Task: estimate the vdW-DF-C09 result for AgCo2S4 [Fd-3m] (pressurized to 2.5 GPa).
Answer: average DOS within approximately ±0.4 eV of the Fermi level 0.549 states/eV per atom

Q: What does DFT-r2SCAN give for ordered SnSe0.5Te0.5 [Pmn2_1] (with the lattice vectors of Ge2SeTe)?
A: The average DOS within approximately ±0.2 eV of the Fermi level is 0.047 states/eV per atom.

Q: What does DFT (LDA) give for Sn2V2S3Se5 [P3m1] (in the ferromagnetic phase) (remark: doubtful: it includes the strain energy of another functional's geometry)?
A: The formation energy from the elements is -0.51 eV atom⁻¹.

Q: What does HSEsol give for Ga2CaTe4 [P-42m]?
A: The calculated lowest direct band-gap energy E_dir is 1.314 eV and the median photon energy hν for optical transitions is 4.995 eV.